Calculated properties

(20-1) ordered In1.75Al0.25Se5 surface (space group Cm); r2SCAN+rVV10 (remark: perhaps lowered by a distortion); surface energy: 0.2 J/m^2